Simulation summary

At the r2SCAN meta-GGA level, a neutral S vacancy (next to 1 Ag and 3 Ni) in Ni6AgS8 in R-3 (30-atom cell) shows an average outward movement of the atoms coordinating the defect site of -0.450 angstrom and a max. displacement of host atoms of 1.771 angstrom.

At the r2SCAN meta-GGA level, neutral Mg on the Al site in Al$_2$Mg$_3$Pd$_4$ in P-3m1, #164 (36-atom supercell) shows an average outward movement of the atoms coordinating the defect site of 0.066 angstrom and a max. displacement of host atoms of 0.074 angstrom.

At the r2SCAN meta-GGA level, neutral Sb on the In site (next to 3 As and 1 Sb) in Al$_6$AsIn$_2$Sb$_7$ in P3m1, #156 (48-atom supercell) shows an average outward movement of the atoms coordinating the defect site of 0.133 angstrom and a max. displacement of host atoms of 0.156 angstrom.

At the r2SCAN meta-GGA level, a neutral Te vacancy (site 5 of 5) in La$_4$SbTe$_7$ in P-4m2, #115 (24-atom supercell) shows an average outward movement of the atoms coordinating the defect site of 0.051 angstrom and a max. displacement of host atoms of 0.148 angstrom.

According to r2SCAN meta-GGA, a neutral Sc-on-La antisite in Mg6LaSc in P4/mmm (32-atom cell) has an average outward movement of the atoms coordinating the defect site of -0.078 angstrom and a max. displacement of host atoms of 0.122 angstrom.

At the HSE06 hybrid DFT level, a neutral O vacancy (site 3 of 6) in HfO$_6$Ti$_2$ in P1, #1 (36-atom supercell) shows an average outward movement of the atoms coordinating the defect site of 0.321 angstrom and a max. displacement of host atoms of 0.513 angstrom.

At the r2SCAN meta-GGA level, neutral Sr on the La site in As$_2$Cu$_2$LaSr in P-3m1, #164 (24-atom supercell) shows an average outward movement of the atoms coordinating the defect site of 0.021 angstrom and a max. displacement of host atoms of 0.054 angstrom.

At the r2SCAN meta-GGA level, a neutral Li-on-Sb antisite in Li2PdSb in F-43m (32-atom cell) shows an average outward movement of the atoms coordinating the defect site of 0.039 angstrom and a max. displacement of host atoms of 0.104 angstrom.